## Al$_{0.1875}$In$_{0.8125}$As/InP$_{0.875}$As$_{0.125}$ interface on a (001) InP substrate
HSE06+SOC results
electron barrier from the first layer into the second: 0.145 eV
hole barrier from the first layer into the second: 0.338 eV
computed first layer's gap: 0.751 eV
computed second layer's gap: 1.234 eV

## La0.5Y0.5Ga0.75Lu0.25O3/BiScO3 on La0.5Y0.5Ga0.75Lu0.25O3(001)
a dielectric-dependent hybrid+SOC results
remark: this method failed a lab check: barrier for electrons
electron barrier from the first layer into the second: -1.491 eV

## GaAs/Ga$_{0.75}$Al$_{0.25}$P interface on a (001) GaAs$_{0.8125}$P$_{0.1875}$ substrate
HSE06+SOC results
electron barrier from the first layer into the second: -0.049 eV
hole barrier from the first layer into the second: 0.514 eV
computed first layer's gap: 1.348 eV
computed second layer's gap: 1.813 eV

## Hg0.1875Mg0.8125S/GaAs on GaAs(110)
HSE06+SOC results
remark: this method failed a lab check: barrier for electrons
electron barrier from the first layer into the second: 0.014 eV

## Ge/In0.625Ga0.375P on Ge(110)
HSE06+SOC results
remark: this method failed a lab check: barrier for electrons
electron barrier from the first layer into the second: 0.127 eV

## In$_{0.0625}$Al$_{0.0625}$Ga$_{0.875}$P/Ga$_{0.1875}$In$_{0.8125}$P interface on a (001) GaAs substrate
HSE06+SOC results
electron barrier from the first layer into the second: -0.147 eV
hole barrier from the first layer into the second: 0.014 eV
computed first layer's gap: 1.697 eV
computed second layer's gap: 1.564 eV

## Ge$_{0.46875}$Si$_{0.53125}$/Si interface on a (110) Si$_{0.71875}$Ge$_{0.28125}$ substrate
HSE06+SOC results
electron barrier from the first layer into the second: -0.227 eV
hole barrier from the first layer into the second: 0.366 eV
computed first layer's gap: 0.903 eV
computed second layer's gap: 1.042 eV

## In$_{0.6875}$Ga$_{0.3125}$As$_{0.75}$Sb$_{0.25}$/In$_{0.9375}$Al$_{0.0625}$As$_{0.6875}$Sb$_{0.3125}$ interface on a (001) GaSb substrate
HSE06+SOC results
electron barrier from the first layer into the second: 0.071 eV
hole barrier from the first layer into the second: -0.050 eV
computed first layer's gap: 0.098 eV
computed second layer's gap: 0.119 eV

## GaAs0.25Sb0.75/ZnTe on ZnTe(110)
HSE06+SOC results
remark: this method failed a lab check: barrier for electrons
electron barrier from the first layer into the second: 0.976 eV

## InP$_{0.8125}$As$_{0.1875}$/InP interface on a (001) InP substrate
HSE06+SOC results
electron barrier from the first layer into the second: 0.087 eV
hole barrier from the first layer into the second: 0.131 eV
computed first layer's gap: 1.166 eV
computed second layer's gap: 1.384 eV

## In0.875Al0.125Sb/In0.25Al0.3125Ga0.4375Sb on In0.625Ga0.375Sb(001)
HSE06+SOC results
electron barrier from the first layer into the second: 0.121 eV
hole barrier from the first layer into the second: 0.057 eV
computed first layer's gap: 0.335 eV
computed second layer's gap: 0.514 eV

## Ge$_{0.5625}$Si$_{0.4375}$/Ge interface on a (001) Si$_{0.5}$Ge$_{0.5}$ substrate
HSE06+SOC results
electron barrier from the first layer into the second: 0.173 eV
hole barrier from the first layer into the second: -0.458 eV
computed first layer's gap: 0.966 eV
computed second layer's gap: 0.681 eV

## β-Ga2O3/β-AlIn0.5Ga0.5O3 on β-Al1.25In0.25Ga0.5O3(001)
a dielectric-dependent hybrid+SOC results
electron barrier from the first layer into the second: 0.119 eV
computed first layer's gap: 5.149 eV
computed second layer's gap: 5.143 eV

## AlP$_{0.1875}$As$_{0.8125}$/Al$_{0.875}$In$_{0.125}$P interface on a (110) GaAs substrate
HSE06+SOC results
electron barrier from the first layer into the second: -0.119 eV
hole barrier from the first layer into the second: 0.222 eV
computed first layer's gap: 1.986 eV
computed second layer's gap: 2.090 eV

## Zn$_{0.3125}$Mg$_{0.6875}$S$_{0.0625}$Se$_{0.9375}$/Cd$_{0.0625}$Mg$_{0.9375}$S$_{0.8125}$Te$_{0.1875}$ interface on a (001) InP substrate
HSE06+SOC results
electron barrier from the first layer into the second: 0.240 eV
hole barrier from the first layer into the second: -0.051 eV
computed first layer's gap: 3.008 eV
computed second layer's gap: 3.196 eV

## MgS0.5Se0.5/Zn0.9375Mg0.0625Se on Zn0.8125Cd0.1875Se(001)
HSE06+SOC results
electron barrier from the first layer into the second: -0.497 eV
hole barrier from the first layer into the second: -1.068 eV
computed first layer's gap: 3.855 eV
computed second layer's gap: 2.290 eV